AgGa3As2Se2 (space group P-4m2), +2.4% biaxial strain in the (110) plane, other dimensions held by PBEsol → strain-induced change in total energy 11.22 meV atom⁻¹, half-trace of the in-plane stress tensor (compression negative) 3.021 GPa
cubic TiPbF6 (space group Fm-3m), +3% uniaxial strain along [001] by r2SCAN → strain-induced change in total energy 6.344 meV atom⁻¹, uniaxial stress σ (positive in tension) 3.062 GPa
orthorhombic Ca3SeC3 (space group Cmmm), +1.5% uniaxial strain along [010] by MS1 → strain-induced change in total energy 2.317 meV atom⁻¹, uniaxial stress σ (positive in tension) 2.450 GPa
K2LiAlH6 (space group Fm-3m), +1.6% biaxial strain in the (001) plane, other dimensions held by PET-OMat-S (machine-learned potential) → strain-induced change in total energy 1.264 meV atom⁻¹, half-trace of the in-plane stress tensor (compression negative) 0.995 GPa
monoclinic Ga4NP2As (space group Cm), -1.2% biaxial strain in the (001) plane by PBEsol → strain-induced change in total energy 2.814 meV atom⁻¹, half-trace of the in-plane stress tensor (compression negative) -2.094 GPa
ZrRhSb (space group F-43m), +1% biaxial strain in the (110) plane by PET-MAD-S 1.6 (machine-learned potential) → strain-induced change in total energy 2.967 meV atom⁻¹, half-trace of the in-plane stress tensor (compression negative) 2.244 GPa
rutile GeO2 (space group P42/mnm), +1.6% uniaxial strain along [001], other dimensions held by PBEsol → strain-induced change in total energy 3.784 meV atom⁻¹, uniaxial stress σ (positive in tension) 8.035 GPa
β-cristobalite silicon dioxide (space group I-42d), +2% uniaxial strain along [110], other dimensions held by PET-MAD-S 1.6+D3(BJ) (machine-learned potential) → strain-induced change in total energy 1.483 meV atom⁻¹, uniaxial stress σ (positive in tension) 1.286 GPa
rhombohedral magnesium telluride (space group R3m), +0.5% biaxial strain in the (0001) plane by PBEsol+D3(BJ) → strain-induced change in total energy 0.295 meV atom⁻¹, half-trace of the in-plane stress tensor (compression negative) 0.302 GPa
orthorhombic Li3ClI2 (space group Imm2), -0.75% biaxial strain in the (001) plane by PET-OMat-S+D3(BJ) (machine-learned potential) → strain-induced change in total energy 0.166 meV atom⁻¹, half-trace of the in-plane stress tensor (compression negative) -0.142 GPa
rock-salt SnTe (space group Fm-3m), -2.25% uniaxial strain along [001] by PBEsol → strain-induced change in total energy 7.476 meV atom⁻¹, uniaxial stress σ (positive in tension) -3.584 GPa
monoclinic Zn3CdSe2Te2 (space group Pm), -1.2% biaxial strain in the (010) plane by PET-MAD-S 1.6 (machine-learned potential) → strain-induced change in total energy 2.483 meV atom⁻¹, half-trace of the in-plane stress tensor (compression negative) -1.185 GPa